DFT results

CoSnBr6 (space group C2/c) by r2SCAN+U+rVV10 -> principal EFG component Vzz at the Co site 8.25 ×10²¹ V/m², electric field gradient asymmetry η at the cobalt nucleus 0.10, absolute value of the nuclear quadrupole coupling constant of cobalt 83.8 MHz, maximum cobalt nuclear quadrupole resonance (NQR) frequency 17.9 MHz, principal EFG component Vzz at the Sn site 0.30 ×10²¹ V/m², electric field gradient asymmetry η at the tin nucleus 0.10
orthorhombic YClF2 (space group Cmcm) by r2SCAN shifted to the HSE06 gap -> na(589 nm) 1.75, refractive index nb at 589 nm 1.80, nc(589 nm) 1.69